First-principles data

Within r²SCAN+rVV10, a chromium dopant on a ruthenium site (CrRu) in Ru₂B₃ (ruthenium boride) (P6₃/mmc) (1 in 16) is found to have a density of states within about 0.4 eV of the Fermi level of 0.212 states/eV per atom.